Computed values

| compound | system | functional | remark | result |
|---|---|---|---|---|
| amorphous Ga-Zn oxide (Ga:Zn = 1:1) | O atom (bonded to 1 Ga and 3 Zn; 2.62 Å from the defect) at interstitial H (charge +1; as a hydroxyl; nearest metals Ga at 2.2 Å, Zn at 2.4 Å, Zn at 2.5 Å, Zn at 2.6 Å and Ga at 2.7 Å) | LAK on r2SCAN geometries | such values missed their lab check; a learned potential made the glass; the sign means little, as η is near 1 | ¹⁷O C_Q -3.65 MHz |
| 2H-MoTe2 | P dopant on a Mo site | r2SCAN+rVV10 | this charge state isn't settled | QTAIM charge of the P atom with the defect in the +1 charge state -0.33 e |
| gaseous Pd(dmp)2 | dmp: 3-dimethylaminopropyl | ωB97M-V//PBE0-D3(BJ) | - | ground-spin-state multiplicity 1 |
| gas-phase dissociative electron attachment e⁻ + AsH2(NEt2) → AsH(NEt2) + H⁻ | - | B2GP-PLYP-D3(BJ)//ωB97X-D3(BJ) | not checked against measurements | 0 K thermochemical threshold energy 2.20 eV |